{"compound": "C-doped W(110) (one substitutional dopant, site 2.2 Å below the surface)", "system": "optimized geometry has C off its nominal site", "method": "rev-vdW-DF2", "remark": "this method missed its lab check on pure metals", "substitution energy of C for W (C referenced to gas-phase CH4 minus 2 H2, W to solid W) [eV]": 3.79, "segregation energy relative to the equivalent site 4.4 Å below the surface (negative if this site is favored) [eV]": -0.35}
{"compound": "a-InGaZnO4 (low density, 5.24 g/cc)", "system": "O atom (bonded to 3 In and 1 Ga; to 2 In and 1 Ga without the defect; 3.27 Å from the defect) at interstitial H (charge -1; as H on metal; nearest metals Ga at 1.5 Å, Zn at 2.7 Å, Ga at 2.8 Å, Ga at 3.0 Å and In at 3.0 Å)", "method": "HSE06 on r2SCAN geometries", "remark": "such values missed their lab check; a learned potential made the glass; usually not the lowest form at this charge", "¹⁷O NMR quadrupolar coupling parameter C_Q [MHz]": 2.04}
{"compound": "amorphous SiO2 with one OH group to six Si (modelled as Si36O75H6)", "system": "reaction Si-OH + HF → Si-F + H2O of one molecule with one Si-OH bond, at one 1.62 Å bond picked for a low transition state, with the attacked Si bonded to 4 O, and the leaving O to 1 H and 1 Si at an angle of 118° to the bond", "method": "PBE0-D3(BJ) on r2SCAN+rVV10 geometries", "remark": "the glass is a bond-switching model; the highest of 2 saddles", "calculated band gap Eg at Γ for the transition structure [eV]": 8.19}
{"compound": "pyrrole adsorbed on bare TiN(100)", "system": "molecularly adsorbed at 0.86 per nm²", "method": "r2SCAN+rVV10", "minimum C-Ti distance between adsorbate C and surface Ti [Å]": 2.98}
{"compound": "aqueous conversion of [VO(O2)(H2O)4]⁺ (distorted pentagonal bipyramidal, singlet, ligand bound by 2 O) to [VO(O2)(H2O)3]⁺ (pentagonal pyramidal, singlet, ligand bound by 2 O)", "system": "balanced by liquid water; ligand, in any protonation state: peroxide", "method": "LC-ωPBE-D3(BJ)/SMD//B3LYP-D4 with no outer waters", "remark": "not checked against measurements", "standard-state Gibbs free energy change (25 °C) [kJ/mol]": 16.2}
{"compound": "gas-phase ion-pair formation e⁻ + SeH(OEt) → SeH⁻ + OEt⁺ (rearranged) + e⁻", "method": "PBE0-D3(BJ)//ωB97X-D3(BJ)", "remark": "not checked against measurements", "thermodynamic threshold energy at 0 K [eV]": 6.33}
{"compound": "gas-phase conversion of TiBr4 to Ti(NH2NH)Br3 via protonolysis by N2H4 with release of HBr", "method": "ωB97X-D3(BJ)", "TS entropy at 298 K and 1 bar relative to separated reactants (singlet pathway, step 2 of 2) [J/(mol K)]": -154.3, "ZPE correction to the TS enthalpy relative to the isolated reactants (singlet surface, step 2 of 2) [kJ/mol]": -8.8}
{"compound": "V_Si near the interface of a pseudomorphic Si0.75Ge0.25 epilayer on Si(001)", "system": "site with 4 bonded Si neighbours, 2.0 Å into Si from interface 1", "method": "DFT-r2SCAN", "remark": "one site in one model; shallow levels aren't counted; a nearby site is lower; a lower state of another sort isn't counted", "energetically favoured charge state with EF at the top of the Si0.75Ge0.25 valence band [e]": 0.00, "stable defect charge state at EF = EC of Si0.75Ge0.25 [e]": -2}
{"compound": "8-formula-unit SrTiO3 perovskite supercell with 4 Ba substituted for Sr", "system": "one quasi-random cell, (001) film at +3% biaxial strain, space group Ama2, pseudocubic axes a ≤ b", "method": "DFT-PBEsol", "remark": "the same calculation in r2SCAN+rVV10 missed its lab check; for one orientation of the dopants; the cell is polar, so this may be a frozen ferroelectric's response; r2SCAN+rVV10 missed a lab check of how strain shifts anatase's soft mode; omits the quantum motion that keeps real SrTiO3 non-polar", "soft-mode wavenumber along a [cm^-1]": 130, "soft TO mode frequency for E ∥ b [cm^-1]": 130, "soft-mode frequency (E ∥ c) [cm^-1]": 142, "fractional soft-mode contribution to ε_ion along a": 0.22, "soft-mode dielectric strength normalised to the sum over all polar phonons (E ∥ b)": 0.22, "fractional soft-mode contribution to ε_ion along c": 0.26}
{"compound": "gas-phase reaction Mo2F10 → 2 MoF5", "method": "r2SCAN+rVV10//PBE0-D3(BJ)", "remark": "not checked against measurements; a ground state's spin is unsure", "dissociation enthalpy ΔH_diss at 298 K [kJ/mol]": 123.7}
{"compound": "vacancy-compensated Sr-doped HfO2 in the antipolar Pbca structure, 3.12% Sr on cation sites, 1.56% V_O on O sites", "system": "polar-phase (111) in-plane lattice, ε∥ = -3%, this phase in its lowest-energy epitaxial orientation, single quasirandom Hf31SrO63 supercell", "method": "DFT (LDA)", "remark": "not checked against measurements", "energy relative to the polar orthorhombic Pca2_1 film [meV per formula unit]": -30.8}
{"compound": "2H-MoS2", "space_group": "P63/mmc", "system": "Sr on Mo's site", "method": "DFT-HSE06", "distance between Sr and its nearest neighbor S in the 0 charge state [Å]": 2.63, "off-centre displacement of the Sr atom at charge 0 [Å]": 0.33, "distance between Sr and its nearest neighbor S in the -1 charge state [Å]": 2.67, "off-centre displacement of the Sr atom at charge -1 [Å]": 0.02, "distance between Sr and its nearest neighbor S in the -2 charge state [Å]": 2.65, "off-centre displacement of the Sr atom at charge -2 [Å]": 0.02}
{"compound": "4H-SiC", "space_group": "P63mc", "system": "Ru on C's site, 4H polytype, quasi-cubic (k) C site, neutral", "method": "DFT-HSE06", "remark": "from a small supercell, whose images affect the defect strongly; rough, as it relaxed to another structure than r2SCAN's; that move may be an artifact of one k-point", "distance between Ru and its 3 nearest Si neighbours [Å]": 2.19, "k_stretch(Ru–Si) for the 3 nearest Si atoms [eV/Å²]": 15.6, "interatomic distance r(Ru–Si) to the 4th closest Si atom [Å]": 2.21, "k_stretch(Ru–Si) for the 4th nearest Si [eV/Å²]": 13.9}
{"compound": "diamond cubic Si", "space_group": "Fd-3m, #227", "system": "N-Se pair (N_Si–Se_Si), charge +1, C3v symmetry, local vibrational mode: the only one, 2-fold degenerate", "method": "PBEsol at r2SCAN's lattice", "harmonic vibrational frequency (64-site supercell) [cm^-1]": 683}
{"compound": "oxidation of the Ge–Si bond in the SiGe cluster model Ge(OH)3-SiH3 by HO2⁻ in water", "system": "3 additional explicit waters, etchant concentration 1 mol L⁻¹, via a stepwise oxidation mechanism, not the lowest route located", "method": "ωB97M-V/C-PCM//B3LYP-D4", "remark": "this method missed its lab check; ωB97M-V's barriers for Ge and SiGe are far above those from measured etch rates", "overall free-energy barrier ΔG‡ (25 °C, largest climb from the reactants or any earlier minimum) [kJ/mol]": 83.1}
{"compound": "cubic CaF2", "space_group": "Fm-3m, #225", "system": "CaF2-type, under pure shear stress on (001) along [100]", "method": "DFT-r2SCAN", "remark": "not checked against measurements; approximate; only a few wavevectors were tested", "σ_true at first loss of stability (by phonon softening) [GPa]": 7.27, "critical engineering shear strain γc for the first lattice instability [%]": 21.0}
{"compound": "gaseous MoH2F4", "system": "name: tetrafluorodihydridomolybdenum", "method": "binary-encounter-Bethe (BEB) theory on Hartree-Fock orbitals with an ωB97M-V threshold", "remark": "not checked against measurements; Hartree-Fock's electronic state may differ from DFT's", "Maxwell-averaged electron ionisation rate coefficient ⟨σv⟩ at Te = 2 eV [m³/s]": 2.7e-17, "Maxwell-averaged electron ionisation rate coefficient ⟨σv⟩ at Te = 3 eV [m³/s]": 3.6e-16, "Maxwell-averaged electron ionisation rate coefficient ⟨σv⟩ at Te = 5 eV [m³/s]": 3.9e-15, "Maxwell-averaged electron ionisation rate coefficient ⟨σv⟩ at Te = 10 eV [m³/s]": 3.2e-14}
{"compound": "the aqueous cleavage of the Ga-O bond of [Ga(OH)3-OSi(OH)3]⁻ (a cluster model of a silicate of Ga) by HCl", "system": "3 further explicit waters, etchant at 1 mol/L, its parts already together, a path on which the metal first binds the new group", "method": "ωB97M-V/SMD//B3LYP-D4", "remark": "this method missed its lab check; the change with temperature is unreliable; the metal has fewer neighbors than in many solids, so may react far more easily than its film; the metal may hold too few waters; ωB97M-V's barriers on metals are below measured ones; forms with a further bridge, which can be much lower, were left out", "overall free-energy barrier ΔG‡ (80 °C, largest climb from the reactants or any earlier minimum) [kJ/mol]": 44.4, "per-bond log10 TST rate (rate in s⁻¹) for 1 M preassociated etchant at T = 80 °C": 6.3}
{"compound": "cubic RhAl", "space_group": "Pm-3m, #221", "system": "1/2[1-11](110) slip, ε⊥ = −3% (tension positive), energies as enthalpies at the resulting constant normal stress", "method": "DFT-r2SCAN", "slip vector magnitude [Å]": 2.580}
{"compound": "gas-phase dissociation InMe(AsH3)⁺ → In(AsH3)⁺ + CH3", "method": "ωB97M-V//ωB97X-D3(BJ)", "remark": "not checked against measurements", "0 K dissociation energy [eV]": 0.63}
{"compound": "thiophene adsorbed on bare α-Al2O3(0001)", "system": "coverage 0.73 per nm², intact", "method": "rev-vdW-DF2//r2SCAN+rVV10", "remark": "not checked against measurements", "energy of adsorption, negative when adsorption is favorable [eV]": -0.94}
{"compound": "amorphous indium gallium zinc oxide with an atomic ratio of In:Ga:Zn = 1:3:2", "system": "Ga atom (bonded to 5 O at 1.85 to 2.07 Å), defect-free quenched configuration #1", "method": "DFT-r2SCAN", "remark": "such values missed their lab check; a learned potential made the glass", "quadrupole interaction constant C_Q of the ⁷¹Ga nucleus [MHz]": 11.8, "asymmetry parameter η of the electric field gradient tensor": 0.32}
{"compound": "CH3C adsorbed on the Ir(111) surface", "method": "r2SCAN+rVV10//rev-vdW-DF2", "remark": "the same calculation in rev-vdW-DF2 missed its lab check", "E_f (vs. CH4(g), H2(g)) [eV]": 0.71}
{"compound": "the gas-phase reaction Ga(acac)3 + NH3 → Ga(NH2)(acac)2 + Hacac", "system": "acac: acetylacetonato", "method": "ωB97M-V//PBE0-D3(BJ)", "remark": "not checked against measurements", "ΔrH(298 K) [kJ/mol]": 88.9, "Gibbs energy change on reaction at 298 K and 1 bar [kJ/mol]": 69, "Gibbs energy change on reaction at 500 K and 1 bar [kJ/mol]": 54, "Gibbs energy change on reaction at 700 K and 1 bar [kJ/mol]": 38}
{"compound": "gaseous WHF5", "system": "name: pentafluorohydridotungsten", "method": "ωB97M-V//ωB97X-D3(BJ)", "W 5d AO contribution to the excess-electron MO (optimized anion) [%]": 71, "F 2p AO contribution to the excess-electron MO (optimized anion) [%]": 23, "fraction of the relaxed anion's excess-electron orbital outside the occupied free-atom shells [%]": 5, "RMS orbital radius of the additional electron in the relaxed negative ion [Å]": 1.3}
{"compound": "CN adsorbed on Si-terminated Mo5Si3(110)", "method": "optB88-vdW//rev-vdW-DF2", "remark": "the same calculation in rev-vdW-DF2 missed its lab check", "formation energy w.r.t. CH4(g) + NH3(g) + H2(g) [eV]": 1.79}
{"compound": "IrSi", "space_group": "Pnma", "system": "interstitial Si", "method": "DFT-PBEsol", "remark": "the same calculation in r2SCAN missed its lab check on diffusion in compounds; the perfect crystal would probably distort at 0 K; a lower path may exist; the crystal distorts easily, so it may depend on the cell; may not be converged with the cell's size", "Qa (E_f + Em), stoichiometric crystal at 300 °C [eV]": 4.27}
{"compound": "amorphous indium gallium zinc oxide with an atomic ratio of In:Ga:Zn = 1:1:4", "system": "Zn atom (bonded to 4 O at 1.88 to 2.04 Å), defect-free quenched configuration #2", "method": "LAK on r2SCAN geometries", "remark": "such values missed their lab check; a learned potential made the glass", "C_Q (e²qQ/h) of ⁶⁷Zn [MHz]": 32.5}
{"compound": "the reaction SiI3CH3* → CH3* + SiI3* on Cu(111)", "method": "RPBE//rev-vdW-DF2", "remark": "not checked against measurements", "reaction energy E_rxn, non-interacting separate adsorbates [eV]": 0.22}
{"compound": "the reaction Co(Cp)* + H* → Co* + CpH* on Si-terminated CoSi2(111)", "method": "harmonic transition-state theory on optB88-vdW//rev-vdW-DF2", "remark": "the same calculation in rev-vdW-DF2 missed its lab check on barriers; the saddle is only one stage's, and another may be higher; DFT didn't follow the whole path", "log₁₀(k1/s⁻¹), forward step, per site with θ = 1 for each adsorbed reactant, T = 200 °C": -7.2, "log₁₀(k1/s⁻¹), forward step, per site with θ = 1 for each adsorbed reactant, T = 300 °C": -3.8, "log₁₀(k1/s⁻¹), forward step, per site with θ = 1 for each adsorbed reactant, T = 400 °C": -1.3, "log10 of the reverse rate constant in s⁻¹ at 300 °C, per site at unit coverages": 6.9}
{"compound": "aqueous cleavage of the Si-O bond of Si(CH3)-O at a corner of the cage Si4O6, whose other corners bear H (a cluster model of a low-k organosilicate) by HF", "system": "with 3 extra explicit water molecules and 1 M etchant, via an associative route", "method": "r2SCAN-D4/SMD//B3LYP-D4", "remark": "this method missed its lab check; in ωB97M-V/SMD it lies below a neighboring minimum, so is no barrier from that side", "Gibbs energy change from the separated reactants to transition state 2 (Si–O bond scission accompanied by 2 hydrogen transfers) at 25 °C [kJ/mol]": 39.1}
{"compound": "gaseous FeCl2(CO)4", "system": "name: tetracarbonyldichloroiron", "method": "PBE0-D3(BJ)//ωB97X-D3(BJ)", "remark": "not checked against measurements", "vertical IP [eV]": 8.97, "adiabatic IP [eV]": 8.83, "vertical electron affinity [eV]": 1.55, "AEA [eV]": 2.36, "VDE of the anion [eV]": 3.17}